Computed values

DFT (LDA) run on Ca2IrRh3 (space group R-3m), Pt dopant on an Ir site (PtIr), site fraction 1/4 finished: density of electronic states g(E) within roughly 0.4 eV on either side of the Fermi level = 1.090 states/eV per atom